Dy on CdTe(001) was studied in r2SCAN with HSE06 band edges (remark: this method failed a lab check: a barrier's change between two contacts on one III–V crystal; this method failed a lab check: a barrier's change between two nitrides or other such compounds on Si or Ge; 4f levels left out), where its n-SBH equals -0.149 eV and its p-SBH equals 1.39 eV.

the SiO2(001) (I-42d)/Ca4Bi2O(001) interface was studied in r2SCAN+rVV10, where its ideal work of separation equals 2.10 J m-2, its minimum distance across the interface d_min equals 2.15 angstrom and its potential step due to the interface dipole equals 2.56 eV.

Within r²SCAN, NiTaO4 [I41md] is found to have a cell volume per atom of 10.6 Å³ per atom.

Within r2SCAN+rVV10, the Mo3B2(201)/NiO(100) interface (remark: this method failed a lab check: work of separation) is found to have an ideal work of separation of 2.00 J m-2.